Calculated properties

amorphous InGaZnO4 (cooled at 3 K/ps), O atom (bonded to 1 In and 2 Ga; 2.58 Å from the defect) at an O vacancy holding one H (charge +1; as H on metal; the missing O was bonded to 2 In and 1 Ga; nearest metals Ga at 1.9 Å, In at 2.0 Å, In at 2.4 Å, Ga at 3.3 Å and Zn at 3.4 Å)
functional: r²SCAN
remark: not checked against measurements; a learned potential made the glass; without the cell's charged background, about 0.2 eV higher per unit of positive charge; with the core hole its sign may differ
initial-state O 1s binding-energy shift (relative to its element's mean in the defect-free film): -0.30 eV
initial-state O 1s binding-energy shift (relative to the same atom without the defect): 0.15 eV